Computed values

The (110) surface of chalcopyrite CdSnAs2 (I-42d) (4.3 Å film) was studied in r2SCAN meta-GGA, where its mean distance to the nearest neighbour equals 2.559 Å, its distance between the film's outermost nuclei equals 3.126 Å and its shortest distance between two atoms equals 2.539 Å.

Within rev-vdW-DF2, a freestanding sheet of CoFeTe₂ (P4̄m2) (1 layer) (remark: doubtful) is found to have a mean distance to the nearest neighbour of 2.465 Å, a height between the outermost atoms of 3.170 Å and a lattice constant a of 3.776 Å.

A freestanding sheet of Bi₂Te₂Se (R3̄m) (3 layers) was studied in PBE+D3(BJ), where its mean distance to the nearest neighbour equals 3.051 Å, its height between the outermost atoms equals 27.06 Å and its mean spacing of the layers equals 9.915 Å.

The (110) surface of Ca3BN3 (P4/mmm) (12.6 Å film) was studied in DFT (PBE), where its mean distance to the nearest neighbour equals 1.898 Å, its distance between the film's outermost nuclei equals 10.13 Å and its shortest distance between two atoms equals 1.354 Å.

Within PBE+D3(BJ), a freestanding sheet of SnSSe (Pmn2₁) (2 layers) is found to have a mean distance to the nearest neighbour of 2.627 Å, a height between the outermost atoms of 9.213 Å and a mean spacing of the layers of 5.970 Å.

the Fe₂Sr₃O₅ (010) surface (Immm) (5.7 Å film) was studied in DFT (PBEsol), where its mean distance to the nearest neighbour equals 2.067 Å, its distance between the film's outermost nuclei equals 4.127 Å and its shortest distance between two atoms equals 1.840 Å.

Within DFT (PBEsol), the (11-20) surface of Ca2N (R-3m) (5.3 Å film) is found to have a mean distance to the nearest neighbour of 2.224 Å, a distance between the film's outermost nuclei of 3.466 Å and a shortest distance between two atoms of 2.171 Å.

The (110) surface of NbP (I41md) (3.5 Å film) was studied in DFT-LDA, where its mean distance to the nearest neighbour equals 2.425 Å, its distance between the film's outermost nuclei equals 2.744 Å and its shortest distance between two atoms equals 2.405 Å.

the HgZnSSe (112̄0) surface (P3m1) (4.1 Å film) was studied in DFT (PBE), where its mean distance to the nearest neighbour equals 2.362 Å, its distance between the film's outermost nuclei equals 2.452 Å and its shortest distance between two atoms equals 2.280 Å.

The (110) surface of Fe3Al (Fm-3m) (6.0 Å film) was studied in DFT (PBEsol), where its mean distance to the nearest neighbour equals 2.421 Å, its distance between the film's outermost nuclei equals 4.235 Å and its shortest distance between two atoms equals 2.378 Å.

Within DFT (PBEsol), the NiPtSi₂ (010) surface (Pmc2₁) (11.6 Å film) is found to have a mean distance to the nearest neighbour of 2.312 Å, a distance between the film's outermost nuclei of 10.25 Å and a shortest distance between two atoms of 2.261 Å.

the CrZr₄N₅ (010) surface (Immm) (4.5 Å film) was studied in DFT (PBEsol), where its mean distance to the nearest neighbour equals 2.156 Å, its distance between the film's outermost nuclei equals 2.945 Å and its shortest distance between two atoms equals 2.133 Å.

A freestanding sheet of MoWTe₄ (Pmn2₁) (3 layers) was studied in PBE+D3(BJ), where its mean distance to the nearest neighbour equals 2.734 Å, its height between the outermost atoms equals 17.57 Å and its mean spacing of the layers equals 6.720 Å.

Within DFT (PBEsol), the CsCl-type RuHf (110) surface (6.8 Å film) is found to have a mean distance to the nearest neighbour of 2.718 Å, a distance between the film's outermost nuclei of 4.518 Å and a shortest distance between two atoms of 2.668 Å.

Within PBE+D3(BJ), a freestanding sheet of NbScS₂Se₂ (C2/m) (2 layers) is found to have a mean distance to the nearest neighbour of 2.520 Å, a height between the outermost atoms of 9.377 Å and a mean spacing of the layers of 6.089 Å.

Within DFT (PBE), the SnPbTe₃ (112̄0) surface (R3m) (8.7 Å film) is found to have a mean distance to the nearest neighbour of 2.914 Å, a distance between the film's outermost nuclei of 7.125 Å and a shortest distance between two atoms of 2.803 Å.